DFT results

| Formula | Symmetry | Case | Method | Remark | Result |
|---|---|---|---|---|---|
| DyPtPb | F-43m | - | PBEsol+SOC | not the ground state | magnetic moment 1.62 μB/atom |
| Sr2NiO4 | I4/mmm | spins alternating (101) planes | DFT-PBEsol | - | volumetric mass density 5.632 g/cm^3; mean nearest-neighbour distance 2.065 Å |